Simulation summary

Crystal & Case & Method & Remark & Result \\
\hline
gas-phase ion-pair formation e⁻ + MoCpH → MoH⁺ + Cp⁻ + e⁻ & - & B2GP-PLYP-D3(BJ)//ωB97X-D3(BJ) & not checked against measurements; a ground state's spin is unsure & minimum energy thermochemically required for the reaction at 0 K 9.07 eV \\
gaseous MoO2(NEtMe) & name: (ethylmethylamido)dioxomolybdenum & ωB97X-D3(BJ) & - & Mo–O distance (center to ligand) 1.690 Å; interatomic distance d(Mo-N) 1.926 Å; smallest ∠(N–Mo–O) 118 deg; widest angle at molybdenum between Mo–N and Mo–O bonds 123 deg; O-Mo-O bond angle 118 deg \\
bare Cu(111) & ordered monolayer of the alkyne C12H5F17 (R-C≡CH → RCC* + ½ H2, R = 1H,1H,2H,2H-perfluorodecyl) & BEEF-vdW on rev-vdW-DF2 geometries & not checked against measurements; a small difference, which magnifies errors & reaction energy ΔE_r per molecule inserted into the monolayer (from 2.60 to 3.04 molecules/nm², negative if downhill) -0.8 eV; reaction energy ΔE_r per molecule inserted into the monolayer (from 3.04 to 3.64 molecules/nm², negative if downhill) -1.3 eV \\
unpassivated Mo(110) surface & reaction MoCl4* → MoCl3* + Cl* (further dissociation; following MoCl5 → MoCl4* + Cl*; the grafted Mo is bonded to four Mo of the surface), 1.12 nm² surface cell & r²SCAN+rVV10 & - & QTAIM (Bader) charge of the reacting Mo atom at the transition state 0.78 e; QTAIM (Bader) charge of the reacting Cl atom at the transition state -0.64 e \\